Calculated properties

## Ni2PO5 [Fddd, orthorhombic], S_P, 1 in every 4 substituted
HSE06 hybrid DFT results
remark: doubtful: the cell isn't fully relaxed
substitutional energy: 1.9 eV

## TiCr2 [Fd-3m], Lu substituting for Ti, 1 in 8
MS1 results
substitutional energy: 1.7 eV